Computed values

At the HSE06 level, Rb2Ag2ThS4 in C2/m (same cell size and shape as K2Ag2ThS4) shows a calculated band gap of 2.34 eV.
At the r²SCAN+rVV10+SOC level, Cs2HgClBr3 in Immm (+1% (100) biaxial strain, out-of-plane dimension fixed) shows a calculated band gap of 1.46 eV.
At the RS-DDH level, CaMg2Se3 in P-3m1 shows a calculated band gap of 3.34 eV.
At the rev-vdW-DF2 level, MgTiCuZn in F-43m shows a calculated band gap of 0.00 eV.
According to r2SCAN, HfMoSn2S8 in C2/m (biaxially strained by -0.75% in the (010) plane) has a calculated band gap of 0.00 eV.
At the PBEsol level, Ta2GeSi3 in P4/nmm shows a calculated band gap of 0.00 eV. Experiment gives TaGe0.5Si1.5 (alloy) a band gap of 0 eV (metallic, no gap).
According to r²SCAN-L, Hf5Ni3 in P4/mmm has a calculated band gap of 0.00 eV.
At the HSE06 level, Cu2In2S3O in Cm shows a calculated band gap of 1.28 eV.
At the rVV10 level, Hf2TiS2Se4 in P3m1 (biaxially strained by -4.5% in the (0001) plane) shows a calculated band gap of 0.00 eV.
At the DD-RSH-CAM level, ScAl3N4 in P3m1 shows a calculated band gap of 5.04 eV.
According to mBEEF, Au5InGe in P4/mmm has a calculated band gap of 0.00 eV.
According to HSE06@PBE, antifluorite Na2Se has a calculated band gap of 2.96 eV.
At the r2SCAN level, YPdHgGe2 in F222 shows a calculated band gap of 0.00 eV.
According to HSE06, Pt2CuLi in Pmmm has a calculated band gap of 0.00 eV.
At the r2SCAN level, Ta2Au2In in I4/mmm shows a calculated band gap of 0.00 eV.
At the r²SCAN50 level, MgCu2SnSeTe3 in Cm shows a calculated band gap of 3.07 eV.